Computed values

crystal & space group & system & theory & result \\
\hline
Ni$_{6}$AuIn$_{3}$Sn$_{2}$ & No. 25 & Ga$_\text{Sn}$ defect (site 1 of 2), 1 out of 4 & HSE06 & energy of substitution 0.00 eV \\
LaCN2F & Cmcm & (100) surface, 7.7 Å film & sX-LDA & IP 5.81 eV \\
ordered WGe$_{0.5}$Si$_{1.5}$ & No. 71 & - & r2SCAN & mean density of states in a window of roughly ±0.4 eV centred on E$_{F}$ 0.127 states/eV per atom \\
Pt$_{3}$Au$_{2}$ & No. 164 & Cd$_\text{Au}$ defect, 1 out of 14 & r2SCAN+SOC & mean density of states in a window of roughly ±0.4 eV centred on E$_{F}$ 0.795 states/eV per atom \\